Formula	Symmetry	System	Functional	Remark	Result
hexagonal Pd₄TeS	P-6m2, No. 187	1:1 superlattice	r2SCAN+rVV10	-	electronic DOS in a window of about ±0.4 eV centered on the Fermi energy 0.534 states/eV per atom
tetragonal VCoGe₂	P4/nmm, No. 129	-	HISS	-	electronic DOS in a window of about ±0.4 eV centered on the Fermi energy 0.310 states/eV per atom
VFe2Ni2	C2/m	-	r2SCAN	not the ground state; doubtful	electronic DOS in a window of about ±0.4 eV centered on the Fermi energy 0.844 states/eV per atom; DOS spin polarization near E_F -34.58 %; largest local magnetic moment (spin contribution) 2.675 Bohr magnetons
monoclinic GePoTe	P2₁/m, No. 11	-	OFR2	-	electronic DOS in a window of about ±0.4 eV centered on the Fermi energy 0.449 states/eV per atom
Cr3Si-type Mo₃Pt	-	-	LDA	-	electronic DOS in a window of about ±0.4 eV centered on the Fermi energy 0.993 states/eV per atom
tetragonal Ni₄GeSi	P4/mmm, No. 123	-	r2SCAN	-	electronic DOS in a window of about ±0.4 eV centered on the Fermi energy 0.440 states/eV per atom
tetragonal CaPd₂GeSi	I4mm, No. 107	-	r2SCAN	-	electronic DOS in a window of about ±0.4 eV centered on the Fermi energy 0.492 states/eV per atom
orthorhombic TiNbMoCu	Pmmm, No. 47	2:2 superlattice	PBEsol	-	electronic DOS in a window of about ±0.4 eV centered on the Fermi energy 0.861 states/eV per atom